DFT results

At the r²SCAN+SOC level, the (100) surface plane of Mo₂Ta₆Hf (C2/m) (film 9.8 angstroms in thickness) (remark: doubtful: it includes the strain energy of another functional's geometry) shows a γ_surf of 3.2 J m⁻².
At the DFT (PBEsol) level, the (11-20) surface plane of AuCaBa₂ (R3m) (film 6.7 angstroms in thickness) shows a γ_surf of 0.5 J m⁻².
According to PET-OMat-S (machine-learned potential), the (001) surface of AgNiO2 (C2/c) (7.4 Å film) has a γ_surf of 0.5 J m⁻².
At the MS0 level, the (11-20) surface plane of Ti₄C₃O (R-3m) (film 6.1 angstroms in thickness) (remark: doubtful: it includes the strain energy of another functional's geometry) shows a γ_surf of 3.3 J m⁻².
According to hybrid DFT (HSE06), the (100) surface plane of Cd₂MgS₂Se (Imm2) (film 4.1 angstroms in thickness) has a γ_surf of 0.4 J m⁻².
At the DFT (PBEsol) level, the (100) surface plane of NbCuK₂S₄ (Fddd) (film 4.1 angstroms in thickness) shows a γ_surf of 1.1 J m⁻².
At the hybrid DFT (HSE06) level, the (110) surface plane of GaZn₂Ti₃ (P4/mmm) (film 7.9 angstroms in thickness) (remark: doubtful: it includes the strain energy of another functional's geometry) shows a γ_surf of 1.8 J m⁻².
At the MACE-MPA-0 (machine-learned potential) level, the (110) surface of Ti3NbFe2 (P4/mmm) (6.2 Å film) shows a γ_surf of 2.1 J m⁻².